{"formula": "MgZnPtO4", "sg": "Imma", "case": "(110) surface, ending in half a plane of Zn over 2 O", "xc": "r2SCAN meta-GGA", "filled surface states above valence top [eV]": 0.29, "empty surface states below conduction bottom [eV]": 0.64, "tensile surface stress averaged over directions [N/m]": 0.4}